Computed values

Nb3O7Cl [Pnma, #62] by r²SCAN => mean net atomic charge of Nb from Bader analysis 2.87 e, mean net atomic charge of O from Bader analysis -1.14 e, mean net atomic charge of Cl from Bader analysis -0.67 e
Co2VIn [P4/mmm, #123] by r²SCAN => mean net atomic charge of Co from Bader analysis -0.59 e, mean net atomic charge of V from Bader analysis 1.01 e, mean net atomic charge of In from Bader analysis 0.17 e
HgMnF6 [R-3, #148] by r2SCAN+U => mean net atomic charge of Hg from Bader analysis 1.45 e, mean net atomic charge of Mn from Bader analysis 2.28 e, mean net atomic charge of F from Bader analysis -0.62 e
rock-salt YP [Fm-3m] by r²SCAN => mean net atomic charge of Y from Bader analysis 1.86 e, mean net atomic charge of P from Bader analysis -1.86 e
Ni2In-type Cu2In by r²SCAN => mean net atomic charge of Cu from Bader analysis -0.15 e, mean net atomic charge of In from Bader analysis 0.31 e
Ba5RhAg2 [C2/c, #15] by r²SCAN => mean net atomic charge of Ba from Bader analysis 0.94 e, mean net atomic charge of Rh from Bader analysis -1.76 e, mean net atomic charge of Ag from Bader analysis -1.48 e
Cd2Si2As3P [C2, #5] by r²SCAN => mean net atomic charge of Cd from Bader analysis 0.60 e, mean net atomic charge of Si from Bader analysis 1.55 e, mean net atomic charge of As from Bader analysis -0.98 e, mean net atomic charge of P from Bader analysis -1.35 e
Sc3Ag4Ge2Si2 [Immm, #71] by r²SCAN => mean net atomic charge of Sc from Bader analysis 1.58 e, mean net atomic charge of Ag from Bader analysis -0.49 e, mean net atomic charge of Ge from Bader analysis -1.07 e, mean net atomic charge of Si from Bader analysis -0.33 e